Simulation summary

HSE06 predicts that the (001) face of Ni₃IrB₂ (space group C2/m, monoclinic) (t_film = 12.0 Å) has a vacuum work function of 4.58 eV.

HLE17 predicts that the (110) face of ZrScN₂ (space group P4/mmm, tetragonal) (t_film = 6.8 Å) has a vacuum work function of 3.04 eV.

r2SCAN gives the (010) face of Rh₂W (space group Pnma, orthorhombic) (t_film = 8.7 Å) a vacuum work function of 5.03 eV.

TASK predicts that a Fe_Pt center in a sheet of PtS₂ (with 25% iron) has a vacuum work function of 5.64 eV.

r2SCAN gives the (110) face of InAgAu (space group I4mm, tetragonal) (t_film = 7.6 Å) a vacuum work function of 4.46 eV.

PBEsol predicts that the (100) face of In₃TiZr₄ (space group I4/mmm, tetragonal) (t_film = 6.5 Å) has a vacuum work function of 3.85 eV.

HSE06 predicts that the (100) face of FeCuSb (space group P4/nmm, tetragonal) (t_film = 9.6 Å) has a vacuum work function of 4.29 eV.

PBEsol predicts that the (010) face of CoSi (space group P2₁/c, monoclinic) (t_film = 8.7 Å) has a vacuum work function of 4.63 eV. Measurements on CoSi (P213) find a work function of 4.87 eV (polycrystal).